DFT results

| Formula | Space group | Theory | Result |
|---|---|---|---|
| Ac₂O₇Pt₂ | No. 227 | DFT (r2SCAN) | calculated energy gap 1.04 eV |
| O₆RuTiY | No. 12 | hybrid DFT (HSE06) | average volume per atom 12.1 A^3/atom |